DFT results

ScSbSe2Te (Cm), sheet, 2 layers | r²SCAN+D3(BJ) (remark: doubtful: the gap is so narrow that the bands may be inverted) | average electron effective mass 0.35 mₑ
trigonal Ga$_2$AlAs$_3$ (P31m) | LDA | average electron effective mass 0.05 mₑ
Cs2AuAs (Cmcm) | LDA (remark: doubtful) | average electron effective mass 0.34 mₑ
tetragonal H$_4$NI (P4/nmm), atomically thin sheet, layer count 1 | r²SCAN+SOC | average electron effective mass 0.53 mₑ
Sr2TiO3F2 (P4/nmm) | HSE12s | average electron effective mass 0.88 mₑ
monoclinic Zr$_3$Ti$_2$S$_{10}$ (C2/m) | rVV10 | average electron effective mass 0.90 mₑ
orthorhombic Ba$_2$PbF$_6$ (Immm) | r²SCAN+SOC | average electron effective mass 1.48 mₑ
monoclinic CsAuTeSe$_2$ (C2/c) | r²SCAN | average electron effective mass 0.40 mₑ
orthorhombic SrCaMg$_4$As$_2$P$_2$ (Cmmm) | LDA | average electron effective mass 0.28 mₑ
Al2TeSe4 (I4/m) | LDA (remark: doubtful) | average electron effective mass 0.28 mₑ
orthorhombic ScAuSnS$_4$ (Imma) | HSE | average electron effective mass 0.22 mₑ
rhombohedral SiSbSe$_3$ (R$\bar{3}$), atomically thin sheet, 2-layer stack | rVV10 | average electron effective mass 0.14 mₑ